DFT results

Calculations on the LaAsS(010) surface (Pnma) (3.9 Å film) with DFT-PBEsol (remark: doubtful) yield a work function Φ of 4.78 eV. Calculations on a substitutional Pb impurity at the Al site in orthorhombic AgAlO2 (1 in 8) with DFT-HSE06 (remark: doubtful: it includes the strain energy of another functional's geometry) yield a substitution energy E_sub of 7.42 eV. Calculations on a substitutional Ta impurity at the Hf site (site 1 of 3) in Hf3VS8 (P2/m) (1 in 6) with r2SCAN+D3(BJ)-ATM (remark: doubtful: it includes the strain energy of another functional's geometry) yield a substitution energy E_sub of 1.82 eV. With HISS, we obtain for the (101) surface of PdAgSn4 (P4/mmm) (7.6 Å film) a work function Φ of 4.36 eV.